Simulation summary

the RPA on a reaction (on r²SCAN's orbitals) gives hexagonal Zr$_7$Ni$_3$ (P6$_3$mc) an energy released by reactive uptake of H$_2$ in the random-phase approximation of 1.86 eV per molecule.

the RPA on a reaction (on r²SCAN's orbitals) gives CrB-type ScSi (Cmcm) an energy released by reactive uptake of H$_2$ in the random-phase approximation of 0.45 eV per molecule.